SrPbMo2O8 (I-4m2, No. 119) was studied in r2SCAN, where its Sr-site Vzz equals 3.53 ×10²¹ V/m², its asymmetry parameter of the electric field gradient at Sr equals 0.00, its Sr quadrupolar coupling constant CQ (absolute value) equals 26.1 MHz, its maximum strontium nuclear quadrupole resonance (NQR) frequency equals 4.34 MHz, its Pb-site Vzz equals 6.99 ×10²¹ V/m² and its asymmetry parameter of the electric field gradient at Pb equals 0.00.

Rh3Ga (Imm2, No. 44) was studied in r2SCAN, where its Ga-site Vzz equals 4.28 ×10²¹ V/m², its asymmetry parameter of the electric field gradient at Ga equals 0.65, its Ga quadrupolar coupling constant CQ (absolute value) equals 17.7 MHz and its maximum gallium nuclear quadrupole resonance (NQR) frequency equals 9.45 MHz.